| Formula | Case | Method | Remark | Isotropic hyperfine coupling constant A_iso of the 1H nucleus with the most spin density, charge state 0 [MHz] |
|---|---|---|---|---|
| H interstitial near the o-Hf0.5Zr0.5O2(100)/a-Al2O3 interface | site in a-Al2O3 at 5.4 Å from interface no. 2, bound to 1 O in the +1 state and to 2 Al in the -1 state | HSE06 | one site in one model; this method missed its lab check | 1287.9 |
| interstitial hydrogen close to the interface of a-HfO2 on 1L WSe2 | site 0.3 Å deep in the WSe2 monolayer from interface 1, bound to 1 O (charge +1) or to 1 Hf (charge -1) | HSE06+D3(BJ) | one site in one model; this method missed its lab check | 560.0 |